Compound; Space group; experiment; Method; Result
ErNbO4; C2/c; -; r2SCAN shifted to the HSE06 gap; "refractive index at 589 nm (along b) 2.09; refractive index at 589 nm (nearly perpendicular to the bc plane) 2.13; refractive index at 589 nm (at 8° from c) 2.22"
hexagonal cesium nickel trifluoride; -; refractive index 1.5102 (at 589 nm, greatest principal value), refractive index 1.4784 (at 589 nm, middle principal value); r2SCAN+U shifted to the HSE06 gap; "refractive index at 589 nm (across c) 1.53; refractive index at 589 nm (along c) 1.55"
MgCoCl₄; #10; -; r2SCAN+U+rVV10 shifted to the HSE06 gap; "refractive index at 589 nm (along c) 1.78; refractive index at 589 nm (along a) 1.83; refractive index at 589 nm (along b) 1.83"
Rb₃KZn₂Sn₂; #6; -; r2SCAN shifted to the HSE06 gap; "refractive index at 589 nm (at 31° from c) 3.48; refractive index at 589 nm (along b) 4.22; refractive index at 589 nm (at 49° from a) 5.05"
NaCoMnSe₃; #11; -; r2SCAN shifted to the HSE06 gap; "refractive index at 589 nm (at 48° from a) 2.65; refractive index at 589 nm (along b) 3.17; refractive index at 589 nm (at 31° from c) 2.79"
K₃PaO₄; #65; -; r2SCAN shifted to the HSE06 gap; "refractive index at 589 nm (along a) 1.71; refractive index at 589 nm (along b) 1.84; refractive index at 589 nm (along c) 1.79"
Cs₃TlMg₂Br₈; #164; -; r2SCAN+rVV10 shifted to the HSE06 gap; "refractive index at 589 nm (across c) 1.75; refractive index at 589 nm (along c) 1.80"
RbTlCaCl₆; #149; -; r2SCAN+rVV10 shifted to the HSE06 gap; "refractive index at 589 nm (across c) 1.77; refractive index at 589 nm (along c) 1.74"
Gd₂SnI₂; #164; -; r2SCAN+rVV10 shifted to the HSE06 gap; "refractive index at 589 nm (across c) 1.54; refractive index at 589 nm (along c) 3.06"
RbLi₂ScCl₆; #148; -; r2SCAN+rVV10 shifted to the HSE06 gap; "refractive index at 589 nm (across c) 1.67; refractive index at 589 nm (along c) 1.65"
Ag₃P₁₁; #8; -; r2SCAN shifted to the HSE06 gap; "refractive index at 589 nm (along a) 3.85; refractive index at 589 nm (along b) 3.89; refractive index at 589 nm (perpendicular to the ab plane) 3.91"
Sr₂AgO₂F; #166; -; r2SCAN shifted to the HSE06 gap; "refractive index at 589 nm (across c) 1.90; refractive index at 589 nm (along c) 1.86"
BaSrSi₄O₄N₄; #1; -; r2SCAN shifted to the HSE06 gap; "refractive index at 589 nm (at 27° from c) 1.81; refractive index at 589 nm (at 39° from a) 1.84; refractive index at 589 nm (at 44° from b) 1.84"
MgHg₂Cl₆; #2; -; r2SCAN+rVV10 shifted to the HSE06 gap; "refractive index at 589 nm (at 29° from b) 1.88; refractive index at 589 nm (at 41° from c) 1.90; refractive index at 589 nm (at 48° from a) 2.08"
CoFe₃V₂(PO₄)₆; #1; -; r2SCAN+U shifted to the HSE06 gap; "refractive index at 589 nm (at 17° from c) 1.88; refractive index at 589 nm (at 42° from b) 1.90; refractive index at 589 nm (at 25° from a) 1.94"
NaUBr₆; #15; -; r2SCAN+rVV10 shifted to the HSE06 gap; "refractive index at 589 nm (nearly perpendicular to the bc plane) 1.99; refractive index at 589 nm (along b) 2.00; refractive index at 589 nm (at 5° from c) 2.00"
K2OsO4; C2/m; -; r2SCAN shifted to the HSE06 gap; "refractive index at 589 nm (nearly perpendicular to the ab plane) 1.86; refractive index at 589 nm (at 9° from a) 1.92; refractive index at 589 nm (at 7° from b) 1.94"
Rb₄Ce₃USe₈; #166; -; r2SCAN+rVV10 shifted to the HSE06 gap; "refractive index at 589 nm (across c) 2.21; refractive index at 589 nm (along c) 2.22"
AgScSnSe3; Pnma; -; r2SCAN+rVV10 shifted to the HSE06 gap; "refractive index at 589 nm (along a) 3.86; refractive index at 589 nm (along b) 4.57; refractive index at 589 nm (along c) 5.21"
NaCa2BiCl8; P2/m; -; r2SCAN shifted to the HSE06 gap with spin–orbit coupling; "refractive index at 589 nm (at 33° from c) 1.89; refractive index at 589 nm (at 32° from a) 1.90; refractive index at 589 nm (along b) 1.93"
Na₄Zr₂Ge₃O₁₂; #167; -; r2SCAN shifted to the HSE06 gap; "refractive index at 589 nm (across c) 1.76; refractive index at 589 nm (along c) 1.73"
CsS₂AtO₈; #12; -; r2SCAN shifted to the HSE06 gap; "refractive index at 589 nm (nearly perpendicular to the bc plane) 1.55; refractive index at 589 nm (along b) 1.81; refractive index at 589 nm (at 6° from c) 1.84"
NaInSnSe4; I-4; -; r2SCAN+rVV10 shifted to the HSE06 gap; "refractive index at 589 nm (across c) 2.64; refractive index at 589 nm (along c) 2.46"
Na3Ca3OsO8; R-3m; -; r2SCAN shifted to the HSE06 gap; "refractive index at 589 nm (across c) 2.32; refractive index at 589 nm (along c) 2.21"